DFT results

1. AuCoO₂ [No. 166]: DFT (PBEsol) V/N 10.8 Å³ per atom